{"formula": "Rh8Ni", "sg": "I4/mmm", "case": "P = 4 GPa", "xc": "PBEsol+DMFT", "calculated band gap [eV]": 0.0}
{"formula": "Ta2NbW5", "sg": "Fmmm", "xc": "r2SCAN meta-GGA", "calculated band gap [eV]": 0.0}
{"formula": "Na2ZnF4", "sg": "I4/mmm", "xc": "DD-PBE0", "calculated band gap [eV]": 9.9}
{"formula": "Cd4Hf3SnO12", "sg": "P-1", "case": "[001] axis strained uniaxially by -3%", "xc": "DFT (PBEsol)", "calculated band gap [eV]": 2.2}
{"formula": "Cu3SbSe4", "sg": "Pmm2", "xc": "r2SCAN meta-GGA", "calculated band gap [eV]": 0.0, "lab value": "Cu3SbSe4 (stannite type, I-42m): band gap = 0.3 eV (298 K)"}
{"formula": "Ir2NiCu2Al5", "sg": "Cm", "case": "+1.5% biaxial strain in the (010) plane", "xc": "HSE12s", "calculated band gap [eV]": 0.0}
{"formula": "Zr3Ga4", "sg": "Immm", "case": "(001) biaxial strain, ε = +0.5%", "xc": "r2SCAN meta-GGA", "calculated band gap [eV]": 0.0}
{"formula": "Rb2ZrI3Br3", "sg": "R-3m", "case": "P = 2 GPa", "xc": "DD-r2SCANH", "calculated band gap [eV]": 3.4}
{"formula": "U2Pt2In", "sg": "P4/mbm", "xc": "HSE06 hybrid DFT", "remark": "not the ground state", "calculated band gap [eV]": 0.0, "lab value": "band gap = 0 eV (U3Si2 type, a metal, no gap)"}
{"formula": "Ni3Te4", "sg": "R-3m", "case": "at 20 GPa", "xc": "HSE06 hybrid DFT", "calculated band gap [eV]": 0.0}
{"formula": "TaMoCo3Cu", "sg": "R3m", "xc": "DFT (PBEsol)", "calculated band gap [eV]": 0.0}
{"formula": "ZrSe3", "sg": "Cmcm", "case": "at 2 GPa", "xc": "HSE06+D3(BJ)", "calculated band gap [eV]": 0.7, "lab value": "ZrSe3 (ZrSe3 type, P21/m) at ambient pressure: optical gap = 1.25 eV"}
{"formula": "La2AgHg", "sg": "Fm-3m", "xc": "r2SCAN+rVV10", "calculated band gap [eV]": 0.0}
{"formula": "rock-salt gallium(III) arsenide", "xc": "MN12-SX", "calculated band gap [eV]": 0.0, "lab value": "GaAs (F-43m): band gap = 1.43 eV (bulk)"}
{"formula": "LiAgScAlS4", "sg": "I-4", "xc": "DFT-LDA", "calculated band gap [eV]": 2.2}
{"formula": "WCo3", "sg": "P-6m2", "xc": "HSE12s", "calculated band gap [eV]": 0.0}